First-principles data

1. tetragonal (P42/nmc) phase of ZrO$_2$ doped with Tm on 12.5% of cation sites, with 3.12% of the O sites vacant for charge compensation, zero stress, one Zr$_{28}$Tm$_4$O$_{62}$ special quasirandom structure (SQS): HSE06 on r²SCAN+rVV10 geometries (remark: the same calculation in r2SCAN+rVV10 missed its lab check) energy relative to the polar Pca21 phase -32.2 meV per formula unit
2. antipolar Pbca phase of ZrO$_2$ with 3.12% cation-site La and 1.56% anion-site Cl substitution, zero stress, one Zr$_{31}$LaO$_{63}$Cl special quasirandom structure (SQS): HSE06 on r²SCAN+rVV10 geometries (remark: not checked against measurements) energy relative to the polar Pca21 phase -8.7 meV per formula unit
3. tetragonal (P42/nmc) HfO2 with Y on 12.5% of the cation sites and W on 6.25% of the cation sites, stress-free, one quasi-random Hf26Y4W2O64 cell: LDA (remark: the same calculation in r2SCAN+rVV10 missed its lab check; the tetragonal cell is distorted, and is tetragonal only on average) energy relative to the polar Pca21 phase -5.5 meV per formula unit
4. antipolar orthorhombic (Pbca) HfO2 with Al on 6.25% of the cation sites and H on 3.12% of the anion sites, stress-free, one quasi-random Hf30Al2O62H2 cell: HSE06 on r²SCAN+rVV10 geometries (remark: not checked against measurements) energy relative to the polar Pca21 phase 8.4 meV per formula unit
5. antipolar orthorhombic (Pbca) Hf0.75Zr0.25O2 with Y on 12.5% of the cation sites and compensating vacancies on 3.12% of the O sites, stress-free, one quasi-random Hf21Zr7Y4O62 cell: r2SCAN (remark: not checked against measurements) energy relative to the polar Pca21 phase -1.4 meV per formula unit
6. non-polar Pbcn phase of Hf$_{0.5}$Zr$_{0.5}$O$_2$ with 6.25% of the cations replaced by Ba and 12.5% by Nb, zero stress, one Hf$_{13}$Zr$_{13}$Nb$_4$Ba$_2$O$_{64}$ special quasirandom structure (SQS): HSE06 on r²SCAN+rVV10 geometries (remark: not checked against measurements) energy relative to the polar Pca21 phase -46.6 meV per formula unit
7. tetragonal (P42/nmc) HfO$_2$ co-doped with 3.12 at.% La and 3.12 at.% P (cation basis), zero stress, one Hf$_{30}$LaPO$_{64}$ special quasirandom structure (SQS): r²SCAN+rVV10 (remark: this method missed its lab check; the tetragonal cell is distorted, and is tetragonal only on average) energy relative to the polar Pca21 phase -12.7 meV per formula unit
8. tetragonal P42/nmc HfO$_2$ with C occupying 1.56% of anion sites and compensating V_O on 1.56% of O sites, no external stress, supercell composition Hf$_{32}$CO$_{62}$: r²SCAN+rVV10 (remark: this method missed its lab check; the tetragonal cell is distorted, and is tetragonal only on average) energy relative to the polar Pca21 phase 41.0 meV per formula unit